Simulation summary

| crystal | system | functional | remark | result |
|---|---|---|---|---|
| MoO2Br2(ads) → MoO2Br(ads) + Br(ads) on Mo(110) at a Br precoverage of 3.6 nm⁻² | slab cell with a surface area of 1.12 nm² | optB88-vdW//rev-vdW-DF2 | the same calculation in rev-vdW-DF2 missed its lab check on clean surfaces' barriers; the layer rearranges into a higher form than its reference, and a lower one may exist; it may split as it lands; the saddle has no imaginary mode on a rigid slab | activation barrier from the adsorbed reactant 0.27 eV |
| the reaction CH3NH* → CH3N* + H* on Ru(10-15) | - | optB88-vdW//rev-vdW-DF2 | the same calculation in rev-vdW-DF2 missed its lab check | activation barrier from the adsorbed reactant 1.05 eV |
| cleavage of CCCCC* into CCCC* and adsorbed carbon on θ-CuAl2(001) terminated by Al | - | optB88-vdW//rev-vdW-DF2 | the same calculation in rev-vdW-DF2 missed its lab check; the surface itself rearranges | activation barrier from the adsorbed reactant 1.74 eV |
| N–O bond scission of NO* to N* + O* over the Al termination of Al3Ti(110) | - | RPBE//rev-vdW-DF2 | - | activation barrier from the adsorbed reactant 0.09 eV |
| H-elimination step cyclo[CH2CH2CH2CH2CH2CH]* → cyclo[CH2CH2CH2CH2CHCH]* + H* on an Rh(211) slab | - | rev-vdW-DF2 | this method missed its lab check | activation barrier from the adsorbed reactant 0.15 eV |
| the reaction Al(CH3CH(CH2)CH3)3Cl* → Al(CH3CH(CH2)CH3)2Cl* + CH3CH(CH2)CH3* on Al/Ir-terminated IrAl(110) | - | RPBE//rev-vdW-DF2 | a bond is so stretched that an adsorbate may be little more than its pieces; the path may not begin at the reactant's pose; DFT didn't follow the whole path | activation barrier from the adsorbed reactant 0.30 eV |
| CCHCHCHCCHC* dissociation into CHCCHCHCHC* and C* on Ir(111) | - | rev-vdW-DF2 | this method missed its lab check | activation barrier from the adsorbed reactant 1.79 eV |
| SiFN(CH3)2* → N(CH3)2* + SiF* on Si-terminated NiSi2(111) | - | RPBE//rev-vdW-DF2 | - | activation barrier from the adsorbed reactant 0.37 eV |
| Mo–Cl bond scission of MoCl* to Mo* + Cl* over the Si termination of Mo5Si3(110) | - | r²SCAN+rVV10//rev-vdW-DF2 | the same calculation in rev-vdW-DF2 missed its lab check | activation barrier from the adsorbed reactant 1.49 eV |
| splitting of chemisorbed CHCHCHC into adsorbed CHCHCH and adsorbed C on C54-TiSi2(111) terminated by Si | - | optB88-vdW//rev-vdW-DF2 | the same calculation in rev-vdW-DF2 missed its lab check; the surface itself rearranges; the saddle has no imaginary mode on a rigid slab; the barrier may be too low, as DFT didn't follow the whole path | activation barrier from the adsorbed reactant 1.29 eV |
| elementary step CHC* → CH* + C* on the silicon-terminated (011) surface of IrSi (indexed with b < a < c) | - | optB88-vdW//rev-vdW-DF2 | the same calculation in rev-vdW-DF2 missed its lab check; the barrier may be too low, as DFT didn't follow the whole path | activation barrier from the adsorbed reactant 2.40 eV |
| reaction Rh(Me-amd)* → Rh* + Me-amd* on Si-terminated MnP-type RhSi(011) (axes b < a < c) | Me-amd: N,N'-dimethylacetamidinate | r²SCAN+rVV10//rev-vdW-DF2 | the same calculation in rev-vdW-DF2 missed its lab check | activation barrier from the adsorbed reactant 0.75 eV |
| elementary step HCOO* + * → HCO* + O* on Co(0001) | - | RPBE//rev-vdW-DF2 | - | activation barrier from the adsorbed reactant 1.14 eV |
| CH3OH(ads) → CH3O(ads) + H(ads) on hexagonal MoSi2(10-11) (Si termination) | - | rev-vdW-DF2 | this method missed its lab check | activation barrier from the adsorbed reactant 0.37 eV; energy of the transition state relative to the gas-phase reactant -0.26 eV |
| the reaction CCN* → C2* + N* on Si-terminated PtSi(011) (axes b < a < c) | - | r²SCAN+rVV10//rev-vdW-DF2 | the same calculation in rev-vdW-DF2 missed its lab check; the surface itself rearranges | activation barrier from the adsorbed reactant 3.45 eV |
| CH2CHCHCHCHCHCC* fragmentation step giving CHCHCHCC* + CH2CHCH* on an Cu(111) slab | - | rev-vdW-DF2 | this method missed its lab check | activation barrier from the adsorbed reactant 1.67 eV |